rhombohedral rubidium gold bromide Rb2AuBr [No. 160] / mTASK (remark: doubtful) / effective mass of electrons: 0.84 m_0
Ga2Se2Te [R-3m] / rVV10 / mean density of states in a window of roughly ±0.2 eV centred on E_F: 0.325 states/eV per atom
tetragonal strontium aluminum selenide SrAl2Se4 [No. 97] / PBEsol / computed minimum direct band gap: 2.978 eV
hexagonal GeSi2Ta6 [No. 189] / HSE06 / mean density of states in a window of roughly ±0.2 eV centred on E_F: 0.693 states/eV per atom
rhombohedral lead hafnium oxide PbHfO3 [No. 148] / r2SCAN / lowest optical phonon frequency at Γ (imaginary shown as negative): 86.02 cm^-1
KLiNb2O6 [R3m] / PBEsol / computed minimum direct band gap: 2.492 eV
cubic intermetallic MgZrIrIn [No. 216], +1.5% biaxial strain in the (001) plane / HSE06 / computed minimum direct band gap: 1.829 eV / E_strain: 2.952 meV per atom / mean in-plane stress (negative in compression): 1.889 GPa
orthorhombic sodium titanium oxide Na2TiO3 [No. 44] / mBJ (remark: doubtful) / effective mass of electrons: 6.55 m_0